Within DD-PBE0 on HSE06 geometries, the point defect v_Ga in wurtzite gallium nitride (P6_3mc) (0 charge state, S = 3/2, near-C3v symmetry) is found to have a N↑ − N↓ summed over all Ga atoms of -0.04 electrons and a N↑ − N↓ summed over all N atoms of 3.04 electrons. The point defect v_Ga in IGZO (P2/m) (spin-1/2 centre with charge -2 and pseudo-Cs symmetry, Ga/Zn row-ordered structure) was studied in HSE06 hybrid DFT (remark: this charge is never the stable one; a lower, rearranged state exists; the state is in doubt), where its N↑ − N↓ summed over all Ga atoms equals -0.01 electrons, its N↑ − N↓ summed over all In atoms equals 0.00 electrons, its N↑ − N↓ summed over all O atoms equals 0.99 electrons and its N↑ − N↓ summed over all Zn atoms equals 0.01 electrons. The point defect Ga_i in beta-gallium oxide (spin-1/2 center with charge +2, near-Cs symmetry) was studied in PBEsol on HSE06 geometries (remark: this charge is never the stable one), where its N↑ − N↓ summed over all Ga atoms equals 0.46 electrons and its N↑ − N↓ summed over all O atoms equals 0.54 electrons.